Simulation summary

* reaction TiNCl₂* + H* → TiNCl* + HCl* on the N/Ti-terminated TiN(100) surface: RPBE//rev-vdW-DF2 (remark: freeing the products takes more than this barrier; only an estimate, as no saddle converged; a reactant or product has no intact minimum) activation barrier from the separately adsorbed reactants 2.34 eV
* MeCp-precovered Ir(111) (1.9 ligands/nm²) with adsorbed HCO, 1.61 nm² cell: optB88-vdW//rev-vdW-DF2 (remark: the same calculation in rev-vdW-DF2 missed its lab check on clean surfaces; the clean surface's cell may differ in width) change in adsorption energy from the clean surface (positive if weaker) 0.06 eV
* HfSb2 [Pnnm], r2SCAN structure, axes c < a < b: r2SCAN + spin-orbit coupling ballistic conductance per area (across the (111) plane) 0.0880 ×10¹⁵ S/m²
* amorphous ternary oxide containing indium and gallium in a mole ratio of 2 to 1, O atom (bonded to 2 In and 1 Ga; 2.62 Å from the defect) at an O vacancy (charge +2; the missing O was bonded to 2 In and 2 Ga; nearest metals Ga at 2.2 Å, In at 2.6 Å, In at 2.7 Å, Ga at 2.7 Å and Ga at 3.4 Å): DFT-r2SCAN (remark: not checked against measurements; a learned potential made the glass; without the cell's charged background, about 0.2 eV higher per unit of positive charge; with the core hole its sign may differ) initial-state O 1s binding-energy shift (relative to its element's mean in the defect-free film) 0.18 eV, initial-state O 1s binding-energy shift (relative to the same atom without the defect) 0.32 eV
* gas-phase dissociative ionization e⁻ + HfCp2H → HfCp2⁺ + H + 2 e⁻: PBE0-D3(BJ)//ωB97X-D3(BJ) (remark: not checked against measurements) thermochemical threshold energy at 0 K 8.53 eV
* the reaction MoO2Cl2* → MoOCl2* + O* on Mo(110) precovered with 7.1 NH per nm², 1.12 nm² cell: harmonic transition-state theory on RPBE//rev-vdW-DF2 (remark: the layer has a lower arrangement that the search missed; the layer rearranges into a higher form than its reference, and a lower one may exist; the search may have missed a lower arrangement of the layer; may be too fast, as any rise to the separated fragments isn't counted) log10 of the reaction probability per collision from the gas (300 °C, if the layer doesn't block it) 0.0
* ZnInGaO4 [R3m], interstitial Cr: DFT-r2SCAN (remark: a lower state may be missing; the guest may have taken a host atom's site) unpaired electrons (charge +5) 1, unpaired electrons (charge +4) 2, local moment on the Cr atom (charge +5, in its PAW sphere) 1.01 μB, local moment on the Cr atom (charge +4, in its PAW sphere) 1.84 μB
* wurtzite GaN with Ca on 12.5% of the cation sites and Si on 12.5% of the cation sites, stress-free, one quasi-random Ga36Ca6Si6N48 cell, single domain: DFT-r2SCAN (remark: not checked against measurements) elastic constant C11 293 GPa, elastic constant C12 124 GPa, elastic constant C13 100 GPa, elastic constant C33 316 GPa, elastic constant C44 81 GPa
* gas-phase dissociation BF3(NHMe2) → BF3 + HNMe2: B2GP-PLYP-D3(BJ)//ωB97X-D3(BJ) (remark: not checked against measurements) bond dissociation energy at 0 K 1.17 eV
* quartz (SiO₂) [P3₂21], complex of silicon-site carbon and oxygen-site fluorine (CSi–FO), charge +1, atom: F with 1 Si at 1.60 Å, part of the defect: HSE06 ΔSCF on r2SCAN geometries (remark: such values missed their lab check, which had only other elements) core-level F 1s binding-energy shift (relative to F on O's site at charge +1) -2.80 eV
* SiCl₄ adsorption complex on OH-covered amorphous Ta₂O₅, with 4.7 OH groups/nm², coverage 0.79 per nm², intact: r2SCAN+rVV10 (remark: one small patch, and a learned potential made the glass; the surface is metastable, as it has a lower form; at best metastable, as a reacted form is lower in r2SCAN+rVV10) net Bader charge on the adsorbate 0.00 e, vacuum level shift on adsorption 0.10 eV
* magnesium oxide MgO, magnesium-site cerium (CeMg), charge +2, no free-carrier scattering: r2SCAN + T-matrix and Boltzmann transport (remark: this method missed its lab check on dopants that give free carriers; the defect's scattering is probably a little low) threshold defect concentration (lowering the lattice thermal conductivity at 300 K by 10%) 1.4e+19 cm⁻³, threshold defect concentration (lowering the lattice thermal conductivity at 300 K by 50%) 2.1e+20 cm⁻³
* clean (0001) facet of α-phase Al₂O₃, ordered monolayer of the alcohol C8H18O (R-OH → RO* + H*, R = octyl, H* on a surface anion), 5.11 molecules per nm², 1 per cell: BEEF-vdW on rev-vdW-DF2 geometries (remark: not checked against measurements) reaction energy per molecule (from the uncoated surface and the gas, negative if favourable) -2.11 eV
* baddeleyite-type HfO₂, hafnium-site arsenic (AsHf), in its lowest form at each charge: DFT-r2SCAN (remark: not checked against measurements) relaxation volume (charge -1, Fermi level at the valence band top) 7.5 Å³, relaxation volume (charge -1, Fermi level at the conduction band bottom) 6.7 Å³, slope of the formation energy with tensile biaxial strain in the (001) plane (charge -1, Fermi level at the valence band top) -84 meV/%, slope of the formation energy with tensile strain under uniaxial stress along [100] (charge -1, Fermi level at the valence band top) -96 meV/%
* bare (001) surface of C54-TiSi₂, Cl atom (bonded to Ti of the surface; one of 2 alike) of reacted Cl2 (split into 2 × Cl (on Ti)), coverage 0.64 per nm²: PBEsol ΔSCF on r2SCAN+rVV10 geometries (remark: not checked against measurements; the thin slab distorts; the surface is metastable, as it has a lower form; other products may be lower) core-level Cl 2p3/2 binding-energy shift (relative to Cl bonded to Cl in gaseous Cl2, after adding the adsorbate-free surface's work function) -5.94 eV
* SiMe3(OMe) adsorbed on bare RuAl(110), coverage 1.00 per nm², intact: r2SCAN+rVV10 (remark: at best metastable, as a reacted form is lower in r2SCAN+rVV10) deformation energy of the surface 0.06 eV, deformation energy of the adsorbate 0.13 eV, interaction energy of the deformed adsorbate and surface -1.23 eV, nonlocal dispersion term of the adsorption energy -0.50 eV